Simulation summary

An ultrathin sheet of Ag₂WSe₄ [I4̄2m, #121] (1 layer) was studied in optB86b-vdW, where its electron affinity (EA) equals 4.1 eV.

Within r2SCAN+rVV10, a neutral Mg vacancy (site 2 of 7) in Mg14NiSn [Amm2] (32-atom cell) is found to have an electronic density of states near the Fermi level (within about 0.4 eV) of 0.373 states/eV per atom.